Simulation summary

Crystal	Symmetry	Case	Method	Result
monoclinic CdSbO$_{2}$I	P2$_{1}$/m	-	r2SCAN meta-GGA	mean Bader effective charge Q$_{B}$ of Cd 1.20 e; mean Bader effective charge Q$_{B}$ of Sb 1.89 e; mean Bader effective charge Q$_{B}$ of O -1.28 e; mean Bader effective charge Q$_{B}$ of I -0.53 e
Cs2Fe(CO3)2	C2/m	-	r²SCAN+U	mean Bader effective charge Q$_{B}$ of Cs 0.87 e; mean Bader effective charge Q$_{B}$ of Fe 1.59 e; mean Bader effective charge Q$_{B}$ of C 2.33 e; mean Bader effective charge Q$_{B}$ of O -1.33 e
half-Heusler TiPtGe	F-43m	-	r2SCAN meta-GGA	convex hull distance ΔE$_{hull}$ 0.0 meV per atom; cohesive energy 5.72 eV/atom; density 9.97 g/cc; formation energy per atom including spin-orbit coupling -0.973 eV/atom
monoclinic Ge$_{2}$Br$_{3}$F	C2/m	-	r²SCAN+rVV10 shifted to the HSE06 gap	direct absorption onset at α = 1 μm⁻¹ 3.48 eV; calculated absorption onset energy minus bandgap 0.20 eV; direct absorption onset at α = 10 μm⁻¹ 3.93 eV; direct absorption coefficient at 589 nm 0.00 per μm; photovoltaic efficiency limit of a 0.5 μm film from direct optical transitions 1.3 %
Cs2Pd2NpSe4	C2/m	-	r²SCAN+rVV10	calculated band gap 0.00 eV
orthorhombic BaAu$_{2}$In$_{2}$	Pnma	-	r2SCAN meta-GGA	ρλ product along the least favorable axis 30.5 ×10⁻¹⁶ Ω m²
Cs3Pu(PO4)2	C2/m	-	r²SCAN+U	site-resolved magnetic moment (Pu) 4.44 Bohr magnetons
tetragonal BaNiSn$_{3}$	I4mm	-	r2SCAN meta-GGA	G 34.6 GPa; modulus of elasticity 87.6 GPa; Poisson ratio 0.26; density 7.15 g/cc; modulus of hydrostatic compression 62.0 GPa; universal anisotropic index 0.05
orthorhombic Ba$_{2}$MnHfSe$_{5}$	Cmc2$_{1}$	-	r²SCAN+rVV10	calculated direct band gap 1.02 eV; calculated band gap with SOC 0.85 eV
trigonal indium(I) sulfide	P31m	-	r²SCAN+rVV10	colour parameter L* 78; colour parameter a* 1; CIELAB b* 1; CIELAB chroma C* 1
orthorhombic Rh$_{7}$Sn$_{3}$B$_{2}$	Cmmm	119Sn Mössbauer spectrum	r2SCAN meta-GGA	⟨δ⟩ relative to CaSnO$_{3}$ or SnO$_{2}$ 1.46 mm/s
orthorhombic V$_{6}$Mn$_{5}$Ge	Immm	-	r2SCAN meta-GGA	site-resolved magnetic moment (Ge) -0.07 Bohr magnetons